Calculated properties

ZnO:Mo (P6_3mc, N_Mo = 8.8×10²⁰ cm⁻³, substitutional on 2.08% of the Zn sublattice) (neutral dopants in a periodic supercell, undoped r2SCAN lattice parameters, without SOC) was studied in LAK on r2SCAN geometries (remark: not checked against measurements), where its magnetic moment per dopant equals 2.03 μB, its magnetic moment on Mo equals 1.67 μB and its magnetic moment on Mo's neighbors equals 0.16 μB.